DFT results

| Compound | System | Functional | Remark | ³¹P Fermi contact hyperfine constant [MHz] | Dipolar ³¹P hyperfine coupling T (A∥ = A_iso + 2T) [MHz] |
|---|---|---|---|---|---|
| InP | pair made of phosphorus on the indium site and phosphorus on the indium site, charge +1, spin 1/2, about C1 symmetry, nucleus: P with 3 In at 2.55 to 2.56 Å and 1 P at 2.63 Å, with the most spin | hybrid DFT (HSE06) | this charge is never the stable one; the isotropic part lacks core polarization | 939 | 91.6 |
| GaP | mercury incorporated on the gallium sublattice, charge 0, spin 1/2, about Cs symmetry, nucleus: P with 4 Ga at 2.36 to 2.37 Å, 3.76 Å from the atom with the most spin, mean of 2 alike | hybrid DFT (HSE06) | probably depends on the cell's size; sensitive to the k-mesh; the isotropic part lacks core polarization | 16.9 | 18.7 |